DFT results

When a Ga atom (bonded to 5 O; to 6 O without the defect; 2.26 Å from the defect) at an O vacancy holding one H (charge -1; as H on metal; the missing O was bonded to 4 Ga; nearest metals Ga at 1.9 Å, Ga at 2.1 Å, Ga at 2.2 Å, Ga at 2.3 Å and Ga at 3.2 Å) in non-crystalline Ga2O3 is calculated with r²SCAN (remark: not checked against measurements; a learned potential made the glass; metals trap two of the electrons, and in HSE06 such forms are almost never as stable as charge +1; without the cell's charged background, about 0.2 eV higher per unit of positive charge; with the core hole its sign may differ), the initial-state Ga 1s binding-energy shift (relative to its element's mean in the defect-free film) is -0.03 eV and the initial-state Ga 1s binding-energy shift (relative to the same atom without the defect) is 0.48 eV.
When a Ga atom (neighbours O at 1.82, 1.84, 1.88, 2.01 and 2.28 Å; nearest metal Zn at 2.87 Å) in amorphous InGaZnO4 (defect-free, quenched sample 2) is calculated with r²SCAN (remark: not checked against measurements; a learned potential made the glass), the initial-state Ga 1s binding-energy shift (relative to its element's mean in the defect-free film) is 0.12 eV.
We ran r²SCAN on a Ga atom (bonded to 5 O; 3.18 Å from the defect) at an O vacancy holding two H (charge 0; as two H on metals; the missing O was bonded to 1 In and 2 Ga; nearest metals Ga at 1.9 Å, In at 2.4 Å, In at 3.1 Å, Ga at 3.3 Å and Ga at 3.4 Å) in amorphous indium gallium oxide with an atomic In:Ga ratio of 1:2 (remark: not checked against measurements; a learned potential made the glass; includes a lasting rearrangement of the glass; with the core hole its sign may differ) and found that its initial-state Ga 1s binding-energy shift (relative to its element's mean in the defect-free film) is 0.23 eV and its initial-state Ga 1s binding-energy shift (relative to the same atom without the defect) is 0.04 eV.
When a Ga atom (bonded to 4 O; 1.87 Å from the defect) at an O vacancy (charge +2; the missing O was bonded to 1 In and 2 Ga; nearest metals Ga at 1.9 Å, In at 2.5 Å, Ga at 2.7 Å, In at 3.4 Å and Ga at 3.5 Å) in amorphous In-Ga oxide (In:Ga = 1:1) is calculated with r²SCAN (remark: not checked against measurements; a learned potential made the glass; includes a lasting rearrangement of the glass; without the cell's charged background, about 0.2 eV higher per unit of positive charge; with the core hole its sign may differ), the initial-state Ga 1s binding-energy shift (relative to its element's mean in the defect-free film) is -0.13 eV and the initial-state Ga 1s binding-energy shift (relative to the same atom without the defect) is -0.37 eV.